Crystal, Symmetry, System, Theory, Remark, Result
Fe2PdPt, P4/mmm, "double counting: fixed, bands: r2scan, kelvin: 600", "r2SCAN+DMFT at 600 K with a fixed double counting, paramagnetic", -, gap in the paramagnetic DMFT spectral function 0.0 eV; largest long-lived local moment along one axis in paramagnetic DMFT 2.63 Bohr magnetons; maximum root-mean-square z component of the instantaneous local moment in DMFT 2.84 Bohr magnetons
CuNiPd3Se4, #4, -, r2SCAN, -, atomic volume 18.2 Å^3/atom
Mg2ZrCr, #129, -, r2SCAN, -, E_f 0.01 eV atom⁻¹
CaCd7Al4As4S8, #160, "gap: HSE06, wavelength: 589, thickness: 500", "r2SCAN+rVV10 with independent particles and HSE06's gap, where absorption reaches 1 per μm", -, E(α = 1 μm⁻¹) 2.21 eV
ReFeNi2, #123, -, r2SCAN, -, density ρ 12.68 g/cm^3; atomisation energy per atom 5.22 eV atom⁻¹; N(EF) 1.109 per eV per atom
AuCr2SbO4, P3, -, r2SCAN+U+rVV10, -, E_f -1.75 eV atom⁻¹
DyFeO3, R3c, -, r2SCAN, 4f moments left out, FM stabilisation energy against the most favourable competing order -284 meV per magnetic atom
FeAl3N4, #156, -, "r2SCAN, by a search for non-collinear orders", -, total magnetization from a noncollinear calculation 0.00 μB per formula unit